Computed values

r2SCAN+rVV10 run on La6PSe5 (C2/m, No. 12) finished: stiffness coefficient c44 = 62.3 GPa, stiffness coefficient c55 = 61.6 GPa, stiffness coefficient c66 = 41.9 GPa, stiffness coefficient c15 = -27.9 GPa, stiffness coefficient c25 = 27.9 GPa, stiffness coefficient c35 = -0.1 GPa